Computed values

Crystal  Case  Method  Remark  Result
ceria (CeO₂)  Mg atom occupying a Ce lattice site (Mg_Ce)  DD-RSH-CAM  -  emission width at 300 K (electron capture at charge +1) 0.90 eV
Ta in place of one Cu atom 1.0 Å below the Al-terminated θ-CuAl2(001) surface  -  r²SCAN+rVV10 on rescaled rev-vdW-DF2 geometries  the same calculation in rev-vdW-DF2 missed its lab check on pure metals; reference state: a whole plane shifted sideways, so it may depend on the slab's size  segregation energy (from the like site 3.5 Å deep, negative if this site is favored) -0.87 eV
gas-phase reaction Zr(OEt)4 + HF → ZrF(OEt)3 + EtOH  -  PBE0-D3(BJ)  not checked against measurements; the reactants first form a complex; the barrier from the reactants' complex may be much higher  activation enthalpy at 298 K (one step, from separated reactants) -43.6 kJ/mol; activation entropy at 298 K and 1 bar (one step, from separated reactants) -144 J/(mol K)
a (001) superlattice of rutile TiO2 and HfO2  1 and 1 cation planes in turn, stress-free, space group Cmm2  r²SCAN+rVV10  not checked against measurements  mean bond length of Hf 2.071 Å; shortest bond of Hf 2.059 Å; effective coordination number of Hf 6; largest displacement of Hf from its ideal site 0.01 Å; mean bond length of Ti 1.934 Å; shortest bond of Ti 1.853 Å
AlN  Mg atom occupying an Al lattice site (Mg_Al), Δμ_i = 0 for all elements, relative to the elemental phases  HSE06  not checked against measurements  formation energy with Fermi level in mid gap 1.84 eV; most stable charge with Fermi level in mid gap -1 e; formation energy with Fermi level at valence band top (charge 0) 3.97 eV; formation energy with Fermi level at valence band top (charge -1) 4.64 eV
amorphous InGaZnO₄ (a-InGaZnO₄)  O atom (bonded to 2 In and 1 Zn at 1.93 to 2.12 Å), quenched, defect-free, sample ID 2  r²SCAN with semicore states  such values missed their lab check; a learned potential made the glass  quadrupole coupling C_Q of ¹⁷O 5.15 MHz
amorphous In₂O₃ (a-In₂O₃)  O atom (bonded to 4 In; 2.73 Å from the defect) at an O vacancy holding two H (charge 0; as two H on metals; the missing O was bonded to 4 In; nearest metals In at 2.0 Å, In at 2.2 Å, In at 2.3 Å, In at 2.6 Å and In at 3.7 Å)  r2SCAN  such values missed their lab check; a learned potential made the glass  quadrupole coupling C_Q of ¹⁷O 3.12 MHz; field-gradient asymmetry η 0.61
gaseous In(nBu)Cl2  -  PBE0-D3(BJ)  -  In-C distance (centre to ligand) 2.146 Å; In-Cl distance (centre to ligand) 2.327 Å; intrinsic atomic orbital charge on the central In 0.96 e; Bader charge on the central In 1.43 e
alpha-Al₂O₃  As atom occupying an O lattice site (As_O), defect charge of -1  HSE06  -  distance from As to Al (the 2 nearest Al) 2.12 Å; stretching force constant between As and Al (the 2 nearest Al) 21.0 eV/Å²; distance from As to Al (the 3rd to 4th nearest Al) 2.20 Å; stretching force constant between As and Al (the 3rd to 4th nearest Al) 15.0 eV/Å²
tetragonal rutile SnO₂  N atom occupying an O lattice site (N_O), charge +3, spin 1, about C1 symmetry, nucleus: Sn with 4 O at 1.92 to 2.07 Å and 1 N at 2.22 Å, 2.22 Å from the atom with the most spin  PBEsol on HSE06 geometries  this charge is never the stable one; the isotropic part lacks core polarization  isotropic ¹¹⁹Sn hyperfine coupling a -278 MHz; axial ¹¹⁹Sn hyperfine coupling b (A∥ = a + 2b) -21.9 MHz
gas-phase reaction PH2(iBu) → PH + isobutane  -  r²SCAN-D4//PBE0-D3(BJ)  not checked against measurements  reaction enthalpy at 298 K 182.4 kJ/mol
wurtzite AlN with Zn on 6.25% of the cation sites and compensating vacancies on 2.08% of the N sites  stress-free, one quasi-random Al45Zn3N47 cell  r2SCAN  -  static permittivity perpendicular to c (at fixed strain) 7.95; static permittivity along c (at fixed strain) 9.54
reaction Ru(C6H6)(chd)(g) + 31 O3(g) → Ru(s) + 12 CO2(g) + 31 O2(g) + 7 H2O(g)  chd: 1,3-cyclohexadiene  RPBE//rev-vdW-DF2  this method missed its lab check, putting depositions too far uphill  electronic reaction energy -110.17 eV; reaction free energy with each gas at 1 bar (200 °C) -122.16 eV; reaction free energy with each gas at 1 bar (300 °C) -124.79 eV; reaction free energy with each gas at 1 bar (400 °C) -127.34 eV
HF-induced Ge-Ge bond breaking in Ge(GeH₃)₂F-GeH₃ (a germanium cluster model) in water  direct mechanism with no adduct intermediate, 3 additional explicit waters, etchant concentration 1 mol/L  ωB97M-V/C-PCM//B3LYP-D4  this method missed its lab check; ωB97M-V's barriers for Ge and SiGe are far above those from measured etch rates  Gibbs energy barrier at 25 °C (largest rise from the reactants or any minimum reached first) 166.5 kJ/mol; log10 of the Eyring rate per bond in s⁻¹ (25 °C, 1 mol/L of etchant) -16.4
dissociation of adsorbed CH₃NCH₂O into adsorbed CH₃NCHO and H on Cu(111)  -  rev-vdW-DF2  not checked against measurements  reaction energy (each species adsorbed separately) -0.73 eV
gas-phase reaction Ni(acac)2 → Ni(CH3C(O)CHCO)(acac) + CH3  acac: acetylacetonate  a collision-limit estimate on PBE0-D3(BJ) with Lindemann falloff  not checked against measurements; a ground state's spin is unsure  log10 of an upper bound on the rate constant in s⁻¹ (300 °C, in 100 Pa of N2) -8.1